We ran a study of an altermagnet's splitting in HSE06 (with r2SCAN+U's k-mesh correction) on FeBrF2 in P4_2/mnm and found that its average altermagnetic spin splitting (HSE06) is 0.100 eV.
We ran r2SCAN on lutetium arsenate in I4_1/amd and found that its calculated band gap is 4.62 eV.